Within r²SCAN on HSE06 geometries, the H interstitial complexed with an As-on-Ge substitution (H(i)–As(Ge)) in argutite (germanium dioxide) (charge +1, spin 1/2, about C1 symmetry, nucleus: O with 2 Ge at 1.86 to 1.93 Å and 1 As at 1.91 Å, 1.91 Å from the atom with the most spin) (remark: this charge is never the stable one; in a test radical the isotropic part was over 25% off the all-electron value) is found to have an isotropic hyperfine parameter a for ¹⁷O of -100 MHz and an anisotropic ¹⁷O hyperfine coupling constant b (A∥ = a + 2b) of -17.4 MHz.
Within HSE06, a Sn-on-Ga substitution complexed with a Fe-on-Ga substitution (Sn(Ga)–Fe(Ga)) in monoclinic gallium oxide (charge +1, spin 5/2, on the Ga site with 6 O at a mean 2.00 Å and the Ga site with 6 O at a mean 2.00 Å, about C1 symmetry, nucleus: O with 2 Ga at 1.84 Å and 1 Fe at 1.93 Å, 1.93 Å from the atom with the most spin) is found to have an isotropic hyperfine parameter a for ¹⁷O of -16.3 MHz, an anisotropic ¹⁷O hyperfine coupling constant b (A∥ = a + 2b) of -1.98 MHz, an eQV_zz/h at the ¹⁷O nucleus of 5.73 MHz, an asymmetry parameter η of 0.18, a Voronoi spin population of the atom of 0.125 electrons and a s-projected spin magnetization within the atom's PAW sphere of 0.010 electrons.
Si on Zr's site next to a vacancy of O in monoclinic ZrO2 (space group P21/c) (charge -1, spin 1/2, on the O site with 3 Zr at a mean 2.09 Å, about C1 symmetry, nucleus: O with 3 Zr at 2.06 to 2.15 Å, 2.95 Å from the atom with the most spin) was studied in PBEsol on HSE06 geometries, where its isotropic hyperfine parameter a for ¹⁷O equals -10.4 MHz, its anisotropic ¹⁷O hyperfine coupling constant b (A∥ = a + 2b) equals -0.89 MHz, its eQV_zz/h at the ¹⁷O nucleus equals -0.97 MHz and its Voronoi spin population of the atom equals 0.019 electrons.
A Si-on-Hf substitution complexed with a F-on-O substitution (Si(Hf)–F(O)) in monoclinic hafnium oxide (space group P21/c, No. 14) (charge 0, spin 1/2, on the O site with 3 Hf at a mean 2.08 Å, about C1 symmetry, nucleus: O with 1 Si at 1.72 Å and 3 Hf at 2.19 to 2.37 Å, 1.72 Å from the atom with the most spin) was studied in HSE06, where its isotropic hyperfine parameter a for ¹⁷O equals -44.9 MHz, its anisotropic ¹⁷O hyperfine coupling constant b (A∥ = a + 2b) equals -6.32 MHz, its eQV_zz/h at the ¹⁷O nucleus equals -3.02 MHz, its asymmetry parameter η equals 0.33, its Voronoi spin population of the atom equals 0.042 electrons and its s-projected spin magnetization within the atom's PAW sphere equals 0.005 electrons.
A Zr-on-Al substitution complexed with a Cl-on-O substitution (Zr(Al)–Cl(O)) in α-alumina (charge 0, spin 1, about C1 symmetry, nucleus: O with 3 Al at 1.82 to 1.95 Å and 1 Zr at 2.31 Å, 2.31 Å from the atom with the most spin) was studied in HSE06 (remark: the ground state is unsure), where its isotropic hyperfine parameter a for ¹⁷O equals -8.59 MHz, its anisotropic ¹⁷O hyperfine coupling constant b (A∥ = a + 2b) equals -1.48 MHz, its Voronoi spin population of the atom equals 0.040 electrons, its s-projected spin magnetization within the atom's PAW sphere equals 0.002 electrons and its PAW-sphere p spin population of the atom equals 0.007 electrons.
Within HSE06, a Ni-on-Ti substitution (Ni(Ti)) in anatase titanium dioxide (space group I41/amd, No. 141) (charge +1, spin 1/2, about Cs symmetry, nucleus: O with 3 Ti at 1.92 to 2.00 Å, 2.74 Å from the atom with the most spin, mean of 2 alike) (remark: a lower, rearranged state exists) is found to have an isotropic hyperfine parameter a for ¹⁷O of -7.27 MHz, an anisotropic ¹⁷O hyperfine coupling constant b (A∥ = a + 2b) of -5.35 MHz, an eQV_zz/h at the ¹⁷O nucleus of -1.21 MHz, an asymmetry parameter η of 0.79, a Voronoi spin population of the atom of 0.029 electrons and a s-projected spin magnetization within the atom's PAW sphere of 0.001 electrons.
An Y-on-Zr substitution (Y(Zr)) in HZO (HfZrO4) (space group Pc, No. 7) (polar orthorhombic phase, Hf and Zr in alternate (001) planes, charge +1, spin 1, about C1 symmetry, nucleus: O with 2 Hf at 2.11 to 2.15 Å, 1 O at 2.34 Å and 1 Y at 2.39 Å, 2.95 Å from the atom with the most spin) was studied in HSE06 (remark: a lower, rearranged state exists), where its isotropic hyperfine parameter a for ¹⁷O equals -25.9 MHz, its anisotropic ¹⁷O hyperfine coupling constant b (A∥ = a + 2b) equals -48.3 MHz, its eQV_zz/h at the ¹⁷O nucleus equals -10.4 MHz, its asymmetry parameter η equals 0.13, its Voronoi spin population of the atom equals 0.619 electrons and its s-projected spin magnetization within the atom's PAW sphere equals 0.011 electrons.
Within r²SCAN on HSE06 geometries, a La-on-Zr substitution complexed with a La-on-Zr substitution (La(Zr)–La(Zr)) in zircon-type ZrSiO4 (charge +2, spin 2, about C2 symmetry, nucleus: O with 1 Si at 1.65 Å and 2 Zr at 2.20 to 2.30 Å, 2.3 Å from the atom with the most spin, mean of 2 alike) (remark: the defect's images may have set the spin's place; in a test radical the isotropic part was over 25% off the all-electron value) is found to have an isotropic hyperfine parameter a for ¹⁷O of -13.6 MHz and an anisotropic ¹⁷O hyperfine coupling constant b (A∥ = a + 2b) of -11.7 MHz.